Simulation summary

formula	system	method	remark	Arrhenius parameter Ea of molecular desorption at 250 °C [eV]	log10 of the prefactor of molecular desorption in s⁻¹ at 250 °C	log10[k_des,mol (s⁻¹)] at 150 °C	log10[k_des,mol (s⁻¹)] at 250 °C
SiOCH model surface of methylated a-SiO₂ (2.8 Si-CH₃/nm², 1.4 OH/nm²)	bis(ethylcyclopentadienyl)ruthenium adsorbed on a full inhibitor layer of methanesulfonic acid (bound by MeSO3H + OH* → CH3SO3* + H2O; 0.7 per nm²), A = 1.45 nm² per cell	transition-state theory on r2SCAN+rVV10	not checked against measurements; one patch of a glass that a learned potential made; the slab may have a lower form; with estimated vibrations	0.54	18.2	11.7	13.0